DFT results

Compound	Space group	System	lab value	Functional	Result
rhombohedral NaBi2USe6	R3	-	-	r²SCAN+rVV10	Bi 6s PDOS per atom integrated over occupied states 1.9; mean energy of the filled bismuth 6s states measured from the valence band edge -10.20 eV; Bi 6p PDOS per atom integrated over occupied states 2.2; U 6d PDOS per atom integrated over occupied states 2.6; U 5f PDOS per atom integrated over occupied states 2.8; mean energy of the filled uranium 5f states measured from the valence band edge -0.74 eV
Mg6IrZn	I4/mmm	-	-	r2SCAN	Mg–Ir nearest-neighbor distance 2.73 Å; Mg–Zn nearest-neighbor distance 2.73 Å; shortest Mg–Mg bond length 3.04 Å
monoclinic CaAgZn11	C2/m	-	-	r2SCAN	shortest Zn–Zn bond length 2.55 Å; Ag–Zn nearest-neighbor distance 2.58 Å; Ca–Zn nearest-neighbor distance 3.17 Å
CaLaCrSnO6	Pc	119Sn Mössbauer spectrum	-	r2SCAN	Sn isomer shift δ (vs. CaSnO3 or SnO2) 0.10 mm/s; quadrupole splitting ΔEQ of Sn -0.11 mm/s; principal EFG component Vzz at the Sn site 1.16 ×10²¹ V/m²; η of the EFG at Sn 0.91
tetragonal La2Zn4Ge3Si	P-4m2	-	-	r2SCAN	reflectance at 450 nm 59 %; reflectance at 550 nm 58 %; reflectance at 633 nm 59 %; reflectance at 650 nm 59 %
orthorhombic Hf2BC	Cmcm	-	-	r2SCAN	average interband ε₂ between 800 and 2500 nm 12
Na3PbF7	Cm	-	-	r2SCAN	ΔE(VB1–VB2) 0.05 eV
orthorhombic ScTe3	Cmcm	-	-	r²SCAN+rVV10	density of states at the Fermi energy including spin-orbit interaction 0.25 per eV per atom
tetragonal Sc4RuPt3	P4/mmm	-	-	r2SCAN	elastic tensor component C11 215 GPa; elastic tensor component C12 105 GPa; elastic tensor component C13 146 GPa; elastic tensor component C33 154 GPa; elastic tensor component C44 60.7 GPa; elastic tensor component C66 62.7 GPa
orthorhombic NaCa2InF8	Pmmm	-	-	r2SCAN	Eg (r2SCAN, no SOC) 4.77 eV
tetragonal VMn2Zn	P4/mmm	-	-	r2SCAN	optical dielectric constant (real part, 633 nm) 14; imaginary part of the relative permittivity at 633 nm 20
monoclinic Sc3IrC4	C2/m	-	-	r2SCAN	average interband ε₂ between 800 and 2500 nm 17
monoclinic BaZnVF7	P2_1/c	-	-	r²SCAN+U	principal EFG component Vzz at the Ba site -5.94 ×10²¹ V/m²; η of the EFG at Ba 0.79; magnitude of the Ba quadrupole coupling constant 33.9 MHz; highest NQR transition frequency for Ba 18.6 MHz; principal EFG component Vzz at the Zn site -4.00 ×10²¹ V/m²; η of the EFG at Zn 0.90
triclinic AgMg2WO6	P1	-	-	r2SCAN	ratio of bulk modulus to shear modulus 2.41; longitudinal speed of sound 5.65 km s⁻¹; vt 2.92 km s⁻¹; vm 3.27 km s⁻¹; Debye characteristic temperature 433 K; minimal lattice thermal conductivity (k_min) 1.3 W m-1 K-1
orthorhombic NaMnRhSe3	Cmcm	-	-	HSE06	calculated band gap 0.50 eV
triclinic MgV4O10	P-1	-	-	r²SCAN+U	average Bader charge of Mg 1.78 e; average Bader charge of V 2.23 e; average Bader charge of O -1.07 e
orthorhombic K3NbO(AsO4)2	Pnma	-	-	r2SCAN	As 4p PDOS per atom integrated over occupied states 1.2; mean energy of the filled arsenic 4p states measured from the valence band edge -4.23 eV; O 2p PDOS per atom integrated over occupied states 5.0; mean energy of the filled oxygen 2p states measured from the valence band edge -1.98 eV
monoclinic La8RuIn2	C2/m	-	-	r2SCAN	imaginary part of the dielectric constant due to interband transitions at 0.5 eV 69; imaginary part of the dielectric constant due to interband transitions at 0.75 eV 53; imaginary part of the dielectric constant due to interband transitions at 1 eV 42; imaginary part of the dielectric constant due to interband transitions at 1.25 eV 35; imaginary part of the dielectric constant due to interband transitions at 1.5 eV 32; imaginary part of the dielectric constant due to interband transitions at 2 eV 24
TaNbPd2	P4/mmm	-	-	r2SCAN	elastic tensor component C11 257 GPa; elastic tensor component C12 226 GPa; elastic tensor component C13 154 GPa; elastic tensor component C33 338 GPa; elastic tensor component C44 118 GPa; elastic tensor component C66 136 GPa
orthorhombic (O2)Bi2F6	Cmce	-	-	r²SCAN+rVV10	volume per atom 15.1 A^3/atom
monoclinic Tl6Br5F	C2/m	-	-	r²SCAN+rVV10 shifted to the HSE06 gap	calculated energy difference ΔE (absorption onset minus band gap) 0.36 eV; absorption threshold for vertical transitions at α = 10 μm⁻¹ 3.51 eV; direct absorption coefficient at 589 nm 0.00 per μm; ideal solar cell efficiency for a 0.5 μm thick absorber with direct absorption only 8.9 %
NbSiSb	P4/nmm	-	-	r2SCAN	optical dielectric constant (real part, 633 nm) 20; imaginary part of the relative permittivity at 633 nm 16
monoclinic Cs3Rb2TlCl6	C2/m	-	-	r²SCAN+rVV10	Tl–Cl nearest-neighbor distance 3.24 Å; Rb–Cl nearest-neighbor distance 3.27 Å; Cs–Cl nearest-neighbor distance 3.41 Å
triclinic C8H14Cl2N10	P-1	-	-	r²SCAN+rVV10	Cl 3p PDOS per atom integrated over occupied states 5.7; mean energy of the filled chlorine 3p states measured from the valence band edge -1.17 eV
tetragonal La2RhPt3Sn4	P-4m2	-	-	r2SCAN	average Bader charge of La 1.65 e; average Bader charge of Rh -0.79 e; average Bader charge of Pt -1.42 e; average Bader charge of Sn 0.44 e
monoclinic aluminum thiophosphate (AlPS4)	P2_1/c	-	-	r²SCAN+rVV10 shifted to the HSE06 gap	absorption threshold for vertical transitions at α = 1 μm⁻¹ 3.98 eV; calculated energy difference ΔE (absorption onset minus band gap) 0.55 eV; absorption threshold for vertical transitions at α = 10 μm⁻¹ 4.50 eV; direct absorption coefficient at 589 nm 0.00 per μm; ideal solar cell efficiency for a 0.5 μm thick absorber with direct absorption only 0.1 %
tetragonal zinc telluride (ZnTe)	P4_2/mnm	-	ZnTe (cubic, F-43m): refractive index 2.684 (at 10000 nm), refractive index 2.7 (at 10600 nm)	r²SCAN+rVV10 shifted to the HSE06 gap	RI at 589 nm (polarization ⊥ c) 2.93; RI at 589 nm (along c) 2.90
rhombohedral LaMg2Au4Zn	R-3m	-	-	r2SCAN	optical dielectric constant (real part, 633 nm) -13; imaginary part of the relative permittivity at 633 nm 20
tetragonal V4Mo3Sn	P4/mmm	-	-	r2SCAN	principal EFG component Vzz at the V site -2.58 ×10²¹ V/m²; η of the EFG at V 0.91; magnitude of the V quadrupole coupling constant 3.25 MHz; highest NQR transition frequency for V 0.634 MHz; principal EFG component Vzz at the Sn site 1.86 ×10²¹ V/m²; η of the EFG at Sn 0.00
tetragonal Cs2MnAuCl6	I4/mmm	-	-	r²SCAN+U+rVV10	net magnetic moment μ 0.40 Bohr magnetons per atom
orthorhombic CaPd6Au6	Immm	-	-	r2SCAN	electronic DOS at the Fermi energy 0.47 per eV per atom
Y6CuZn5	Immm	-	-	r2SCAN	mean Y Bader volume 17.4 Å³; mean Cu Bader volume 26.8 Å³; mean Zn Bader volume 27.4 Å³